DFT results

* Ga6Te3Se2S in Cm, neutral Se vacancy (site 2 of 2), 36-atom cell: r2SCAN+D3(BJ) average outward breathing displacement of the defect's nearest neighbours -0.213 angstrom, maximum host-atom displacement 0.587 angstrom
* Cu2GeTe3 in Fdd2, neutral Cu vacancy (site 2 of 3), 24-atom cell: r²SCAN average outward breathing displacement of the defect's nearest neighbours -0.114 angstrom, maximum host-atom displacement 0.132 angstrom
* trigonal ordered AlAs0.5Sb0.5 in P3m1, V_Sb (q = 0) (site 1 of 2), supercell of 32 atoms: r²SCAN average outward breathing displacement of the defect's nearest neighbours -0.192 angstrom, maximum host-atom displacement 0.277 angstrom
* tetragonal Al8Au4CaSi in P4mm, Au_Al (q = 0) (site 1 of 4), supercell of 28 atoms: r²SCAN average outward breathing displacement of the defect's nearest neighbours 0.083 angstrom, maximum host-atom displacement 0.102 angstrom
* hexagonal Nb2ZrHf3N6 in P-6m2, V_Hf (q = 0) (site 2 of 2), supercell of 48 atoms: r²SCAN average outward breathing displacement of the defect's nearest neighbours 0.087 angstrom, maximum host-atom displacement 0.087 angstrom
* V2CoNiSi2 in P-4m2, neutral Co vacancy, 24-atom cell: GGA-PBEsol average outward breathing displacement of the defect's nearest neighbours -0.133 angstrom, maximum host-atom displacement 0.281 angstrom
* CaPt4P2 in P42/mnm, neutral Pt vacancy, 28-atom cell: r²SCAN average outward breathing displacement of the defect's nearest neighbours -0.106 angstrom, maximum host-atom displacement 0.459 angstrom
* rhombohedral VNb2Hf2C5 in R-3m, v_V (q = 0), supercell of 40 atoms: r²SCAN average outward breathing displacement of the defect's nearest neighbours 0.058 angstrom, maximum host-atom displacement 0.069 angstrom
* monoclinic Ti6C5O in C2/m, V_C (q = 0) (site 3 of 3), supercell of 36 atoms: r²SCAN average outward breathing displacement of the defect's nearest neighbours 0.100 angstrom, maximum host-atom displacement 0.112 angstrom
* tetragonal PdCoZr4 in P4/mcc, Co_Pd (q = 0), supercell of 24 atoms: r²SCAN average outward breathing displacement of the defect's nearest neighbours -0.068 angstrom, maximum host-atom displacement 0.083 angstrom
* BeSnPAs in Cc, neutral As vacancy, 32-atom cell: r²SCAN (remark: doubtful: a label or description may not fit the structure that was computed) average outward breathing displacement of the defect's nearest neighbours 0.401 angstrom
* rhombohedral ZrIn3Y3Te8 in R-3m, In_Y (q = 0), supercell of 30 atoms: r²SCAN average outward breathing displacement of the defect's nearest neighbours -0.012 angstrom, maximum host-atom displacement 0.096 angstrom
* orthorhombic Al7As4Sb3 in Imm2, Sb_As (q = 0) (site 1 of 2), supercell of 70 atoms: GGA-PBEsol average outward breathing displacement of the defect's nearest neighbours 0.151 angstrom, maximum host-atom displacement 0.168 angstrom
* tetragonal CSi7 in P-4m2, V_Si (q = 0) (site 1 of 4), supercell of 32 atoms: r²SCAN average outward breathing displacement of the defect's nearest neighbours -0.203 angstrom, maximum host-atom displacement 0.246 angstrom
* W3Mo in Fm-3m, neutral W vacancy (next to 8 W), 32-atom cell: r²SCAN average outward breathing displacement of the defect's nearest neighbours -0.023 angstrom, maximum host-atom displacement 0.027 angstrom
* trigonal Nb2Ta3HfN6 in P3m1, Hf_Ta (q = 0) (site 3 of 3), supercell of 48 atoms: r²SCAN average outward breathing displacement of the defect's nearest neighbours 0.034 angstrom, maximum host-atom displacement 0.037 angstrom
* hexagonal Ga2Ag3Sr in P6/mmm, V_Sr (q = 0), supercell of 36 atoms: r²SCAN average outward breathing displacement of the defect's nearest neighbours -0.073 angstrom, maximum host-atom displacement 0.394 angstrom
* orthorhombic VTiW2O8 in Imm2, v_O (q = 0) (site 2 of 4), supercell of 36 atoms: r²SCAN average outward breathing displacement of the defect's nearest neighbours -0.493 angstrom, maximum host-atom displacement 0.724 angstrom
* tetragonal RhRuBa2Ge2 in P-4m2, V_Rh (q = 0), supercell of 24 atoms: GGA-PBEsol average outward breathing displacement of the defect's nearest neighbours -0.213 angstrom, maximum host-atom displacement 0.257 angstrom
* RbTlIn2I4 in P2/m, neutral I vacancy (next to 3 In, 1 Rb and 2 Tl), 32-atom cell: HSE average outward breathing displacement of the defect's nearest neighbours -0.234 angstrom, maximum host-atom displacement 0.715 angstrom
* trigonal Ag3Au2Y3 in P31m, V_Y (q = 0), supercell of 24 atoms: r²SCAN average outward breathing displacement of the defect's nearest neighbours 0.033 angstrom, maximum host-atom displacement 0.300 angstrom
* Mn11Si5 in Pm-3m, neutral Mn-on-Si antisite (site 3 of 3), 32-atom cell: r²SCAN (remark: doubtful) average outward breathing displacement of the defect's nearest neighbours 0.025 angstrom, maximum host-atom displacement 0.056 angstrom
* monoclinic InZnMg3 in C2/m, V_Mg (q = 0) (next to 3 In, 7 Mg and 3 Zn), supercell of 30 atoms: r²SCAN average outward breathing displacement of the defect's nearest neighbours -0.019 angstrom, maximum host-atom displacement 0.261 angstrom
* triclinic Sn3Ge3STe5 in P1, S_Sn (q = 0) (next to 2 S and 4 Te), supercell of 24 atoms: GGA-PBEsol average outward breathing displacement of the defect's nearest neighbours 0.101 angstrom, maximum host-atom displacement 0.370 angstrom
* orthorhombic InTi3O in Cmcm, V_Ti (q = 0) (15-fold site), supercell of 30 atoms: r²SCAN average outward breathing displacement of the defect's nearest neighbours 0.087 angstrom, maximum host-atom displacement 0.093 angstrom
* orthorhombic MoTaS2Se2 in Pmc21, V_S (q = 0) (next to 1 Mo and 2 Ta), supercell of 24 atoms: r2SCAN+D3(BJ) average outward breathing displacement of the defect's nearest neighbours -0.099 angstrom, maximum host-atom displacement 0.135 angstrom
* CdZn2Se2Te in Cm, neutral Se vacancy (next to 1 Cd and 3 Zn), 36-atom cell: r²SCAN average outward breathing displacement of the defect's nearest neighbours -0.107 angstrom, maximum host-atom displacement 0.983 angstrom
* Fe6CoNi in R-3m, neutral Co-on-Fe antisite (next to 8 Fe), 32-atom cell: r²SCAN average outward breathing displacement of the defect's nearest neighbours -0.002 angstrom, maximum host-atom displacement 0.006 angstrom
* orthorhombic InGeI3 in Cmcm, V_In (q = 0), supercell of 30 atoms: r²SCAN average outward breathing displacement of the defect's nearest neighbours -0.039 angstrom, maximum host-atom displacement 0.243 angstrom
* monoclinic Au2KCs3P2 in Pm, V_Au (q = 0), supercell of 32 atoms: r²SCAN average outward breathing displacement of the defect's nearest neighbours 0.132 angstrom, maximum host-atom displacement 0.277 angstrom
* rhombohedral ordered W1.5Mo1.5Al in R32, V_W (q = 0), supercell of 32 atoms: r²SCAN average outward breathing displacement of the defect's nearest neighbours -0.002 angstrom, maximum host-atom displacement 0.100 angstrom
* tetragonal Al2Pd5La in I4/mmm, V_La (q = 0), supercell of 32 atoms: r²SCAN average outward breathing displacement of the defect's nearest neighbours -0.069 angstrom, maximum host-atom displacement 0.110 angstrom